Calculated properties

When Pt at the fcc Rh Σ5 (210)[001] symmetric tilt GB (Rh substitutional site, 1.8 Å off the boundary plane, 1 solute/0.81 nm²) is calculated with r²SCAN (remark: this method missed its lab check), the segregation energy from a substitutional site in bulk Rh (negative if bound) is -0.12 eV.